DFT results

[r²SCAN] BaCaMgBi2 (Cmc21) (remark: signs depend on the cell's orientation): second harmonic generation (SHG) coefficient d33 = -59.2 pm/V, second harmonic generation (SHG) coefficient d31 = -17.8 pm/V, second harmonic generation (SHG) coefficient d32 = 6.10 pm/V
[r²SCAN] orthorhombic Dy3GaO6 (Cmc21, no. 36) (remark: signs depend on the cell's orientation): second harmonic generation (SHG) coefficient d33 = -1.77 pm/V, second harmonic generation (SHG) coefficient d31 = 1.07 pm/V, second harmonic generation (SHG) coefficient d32 = 0.82 pm/V
[r²SCAN] orthorhombic Pb2Sb2O7 (lead antimonate) (Ima2, no. 46) (remark: signs depend on the cell's orientation): second harmonic generation (SHG) coefficient d32 = -1.52 pm/V, second harmonic generation (SHG) coefficient d31 = 1.28 pm/V, second harmonic generation (SHG) coefficient d33 = 0.95 pm/V
[r²SCAN] low-cristobalite gallium phosphate (remark: signs depend on the cell's orientation): second harmonic generation (SHG) coefficient d14 = -0.68 pm/V